Calculations on arsenic at the oxygen position in alpha-Ga2O3 (charge state +5, off-site As (interstitial–vacancy-like), free-carrier scattering neglected, defect concentration 1×10²⁰ cm⁻³, directionally averaged) with HSE06 (partly with r2SCAN force constants) + T-matrix and Boltzmann transport (remark: the same calculation in r2SCAN missed its lab check on dopants that give free carriers; rough, as a distortion around the defect is nearly unstable) yield a κ_lat at room temperature with the defects modeled as pure mass disorder of 14.3 W m⁻¹ K⁻¹. Calculations on tungsten at the gallium position in GaN (orientation-averaged, defect charge +1, spin moment 2 μB, concentration 1·10²⁰ cm⁻³, neglecting scattering by free electrons and holes) with HSE06 (partly with r2SCAN force constants) + T-matrix and Boltzmann transport (remark: the same calculation in r2SCAN missed its lab check on dopants that give free carriers; the defect's scattering is probably a little low; leaves out scattering by the defect's spin or reorientation; from a small supercell, whose images affect the defect strongly) yield a phonon thermal conductivity at room temperature with mean free paths limited to 20 nm by boundary scattering of 16.6 W m⁻¹ K⁻¹, a phonon thermal conductivity at room temperature with mean free paths limited to 100 nm by boundary scattering of 34.5 W m⁻¹ K⁻¹ and a phonon thermal conductivity at room temperature with mean free paths limited to 1000 nm by boundary scattering of 56.9 W m⁻¹ K⁻¹. With r2SCAN + T-matrix and Boltzmann transport, we obtain for Pd on Mg's site in MgO (space group Fm-3m) (neutral, 2 unpaired electrons, 1e20 defects/cm³) (remark: this method missed its lab check; leaves out scattering by the defect's spin or reorientation) a phonon thermal conductivity at room temperature with mean free paths limited to 20 nm by boundary scattering of 17.0 W m⁻¹ K⁻¹, a phonon thermal conductivity at room temperature with mean free paths limited to 100 nm by boundary scattering of 25.8 W m⁻¹ K⁻¹ and a phonon thermal conductivity at room temperature with mean free paths limited to 1000 nm by boundary scattering of 33.5 W m⁻¹ K⁻¹. Calculations on Ir on Al's site in wurtzite AlN (space group P63mc) (charge -1, 3 unpaired electrons, no free-carrier scattering, averaged over directions) with HSE06 (partly with r2SCAN force constants) + T-matrix and Boltzmann transport (remark: the same calculation in r2SCAN missed its lab check on dopants that give free carriers; the defect's scattering is probably a little low; leaves out scattering by the defect's spin or reorientation) yield a lattice thermal conductivity (LTC) with 1 × 10^17 defects/cm^3 at room temperature of 335 W m⁻¹ K⁻¹, a lattice thermal conductivity κL (300 K, 1e18 defects/cm³) of 317 W m⁻¹ K⁻¹, a lattice thermal conductivity (LTC) with 1 × 10^19 defects/cm^3 at room temperature of 255 W m⁻¹ K⁻¹, a κL at room temperature with 1 × 10²⁰ defects/cm³ of 115 W m⁻¹ K⁻¹ and a κ_lat(300 K) at a defect concentration of 1×10²¹ cm⁻³ of 26.3 W m⁻¹ K⁻¹. With HSE06 (partly with r2SCAN force constants) + T-matrix and Boltzmann transport, we obtain for Au on Hf's site in monoclinic HfO2 (space group P21/c) (charge -3, Au relaxed off the site, like an interstitial beside a vacancy, no free-carrier scattering, 1e20 defects/cm³, averaged over directions) (remark: the same calculation in r2SCAN missed its lab check on dopants that give free carriers; the defect's scattering is probably a little low; the host's anharmonic force constants fit less well than usual) a phonon thermal conductivity at room temperature with defect-induced force-constant changes but no mass difference of 8.30 W m⁻¹ K⁻¹. Calculations on magnesium at the gallium position in ZnInGaO4 (space group R3m) (ordered approximant, net defect charge -1 e, 1×10²⁶ defects/m³, e-ph scattering omitted) with PBEsol (partly with r2SCAN force constants) + T-matrix and Boltzmann transport (remark: the same calculation in r2SCAN missed its lab check on dopants that give free carriers; the defect's scattering is probably a little low; the real, disordered material conducts heat much less well) yield a phonon thermal conductivity parallel to the c-axis at room temperature of 16.3 W m⁻¹ K⁻¹. Calculations on interstitial Ni in 4H-SiC (space group P63mc) (4H polytype, charge +1, 1 unpaired electron, no free-carrier scattering, 1e20 defects/cm³, averaged over directions) with PBEsol (partly with r2SCAN force constants) + T-matrix and Boltzmann transport (remark: the same calculation in r2SCAN missed its lab check on dopants that give free carriers; the defect's scattering is probably a little low; leaves out scattering by the defect's spin or reorientation; rough, as its electronic state depends on the k-points; sensitive to a small gap between the defect's levels) yield a κL (300 K, massless defect, IFC perturbation only) of 290 W m⁻¹ K⁻¹. Calculations on tungsten at the aluminum position in AlSb (defect charge +1, spin moment 2 μB, phonon-electron scattering not included) with PBEsol (partly with r2SCAN force constants) + T-matrix and Boltzmann transport (remark: the same calculation in r2SCAN missed its lab check on dopants that give free carriers; the defect's scattering is probably a little low; leaves out scattering by the defect's spin or reorientation) yield a lattice thermal conductivity (LTC) with 1 × 10^17 defects/cm^3 at room temperature of 40.6 W m⁻¹ K⁻¹, a lattice thermal conductivity κL (300 K, 1e18 defects/cm³) of 39.5 W m⁻¹ K⁻¹, a lattice thermal conductivity (LTC) with 1 × 10^19 defects/cm^3 at room temperature of 32.6 W m⁻¹ K⁻¹, a κL at room temperature with 1 × 10²⁰ defects/cm³ of 17.3 W m⁻¹ K⁻¹ and a κ_lat(300 K) at a defect concentration of 1×10²¹ cm⁻³ of 6.22 W m⁻¹ K⁻¹. With HSE06 (partly with r2SCAN force constants) + T-matrix and Boltzmann transport, we obtain for arsenic at the zinc position in ZnTe (N_defect = 1e20 cm^-3, charge state +1, free-carrier scattering omitted) (remark: the same calculation in r2SCAN missed its lab check on dopants that give free carriers; the defect's scattering is probably a little low; from a small supercell, whose images affect the defect strongly) a phonon thermal conductivity at room temperature with defect-induced force-constant changes but no mass difference of 8.19 W m⁻¹ K⁻¹. With PBEsol (partly with r2SCAN force constants) + T-matrix and Boltzmann transport, we obtain for hydrogen at the oxygen position in alpha-Al2O3 (charge state -2, 1 unpaired electron, off-site H resembling a vacancy-interstitial pair, free-carrier scattering neglected, directionally averaged) (remark: the same calculation in r2SCAN missed its lab check on dopants that give free carriers; the defect's scattering is probably a little low; leaves out scattering by the defect's spin or reorientation) a lattice thermal conductivity (LTC) with 1 × 10^17 defects/cm^3 at room temperature of 36.4 W m⁻¹ K⁻¹, a lattice thermal conductivity κL (300 K, 1e18 defects/cm³) of 36.1 W m⁻¹ K⁻¹, a lattice thermal conductivity (LTC) with 1 × 10^19 defects/cm^3 at room temperature of 33.6 W m⁻¹ K⁻¹, a κL at room temperature with 1 × 10²⁰ defects/cm³ of 22.9 W m⁻¹ K⁻¹ and a κ_lat(300 K) at a defect concentration of 1×10²¹ cm⁻³ of 9.08 W m⁻¹ K⁻¹. Calculations on manganese at the indium position in InAs (defect charge -1, spin moment 5 μB, concentration 1·10²⁰ cm⁻³, neglecting scattering by free electrons and holes) with PBEsol (partly with r2SCAN force constants) + T-matrix and Boltzmann transport (remark: the same calculation in r2SCAN missed its lab check on dopants that give free carriers; the defect's scattering is probably a little low; leaves out scattering by the defect's spin or reorientation; the change in the bonds probably reaches beyond the atoms calculated; the host's gap nearly or wholly closes in this functional) yield a phonon thermal conductivity at room temperature with mean free paths limited to 20 nm by boundary scattering of 2.74 W m⁻¹ K⁻¹, a phonon thermal conductivity at room temperature with mean free paths limited to 100 nm by boundary scattering of 5.38 W m⁻¹ K⁻¹ and a phonon thermal conductivity at room temperature with mean free paths limited to 1000 nm by boundary scattering of 10.0 W m⁻¹ K⁻¹. Calculations on chlorine in an interstitial position in zinc-blende BP (+1 charge state, excluding phonon scattering by free carriers) with PBEsol (partly with r2SCAN force constants) + T-matrix and Boltzmann transport (remark: the same calculation in r2SCAN missed its lab check on dopants that give free carriers; from a small supercell, whose images affect the defect strongly) yield a lattice thermal conductivity (LTC) with 1 × 10^17 defects/cm^3 at room temperature of 494 W m⁻¹ K⁻¹, a lattice thermal conductivity κL (300 K, 1e18 defects/cm³) of 477 W m⁻¹ K⁻¹, a lattice thermal conductivity (LTC) with 1 × 10^19 defects/cm^3 at room temperature of 384 W m⁻¹ K⁻¹, a κL at room temperature with 1 × 10²⁰ defects/cm³ of 192 W m⁻¹ K⁻¹ and a κ_lat(300 K) at a defect concentration of 1×10²¹ cm⁻³ of 67.9 W m⁻¹ K⁻¹.